The Ti vacancy in rutile TiO$_2$ (charge 0, spin 1, about C1 symmetry, nucleus: Ti with 6 O at 1.80 to 2.06 Å, 4.04 Å from the atom with the most spin) was studied in r2SCAN on HSE06 geometries (remark: the state is in doubt; the sign means little, as η is near 1), where its quadrupole coupling eQVzz/h of ⁴⁷Ti equals -23.0 MHz.